| Formula | Symmetry | Case | Theory | Remark | Result | measured |
|---|---|---|---|---|---|---|
| Be | P63/mmc | - | GGA-PBEsol | doubtful | resistivity at 300 K 3.5 μΩ cm | resistivity = 4 μΩ cm (α hcp, 293 K) |
| GaBNP | P3m1, no. 156 | +3% (0001) biaxial strain | GGA-PBEsol | - | shear modulus (Hill average) 109.9 GPa; Young's modulus (Hill average) 258.8 GPa; elastic constant C11 288.9 GPa; elastic constant C12 43.94 GPa; elastic constant C13 37.44 GPa | - |